Simulation summary

Compound  Space group  Case  Theory  Theoretical energy band gap [eV]  measured
InGa3P2Sb2  #6  -3% strain applied along the [100] axis  PBEsol  0.00  -
Fr2BaPbF6  #146  -  B3LYP+SOC  6.01  -
Zr3TiPb2O4  Amm2  -  HSE06  0.00  -
2H-SnS2  #164  -  HSE06+D3(BJ)  2.35  band gap 2.1 eV (n-type)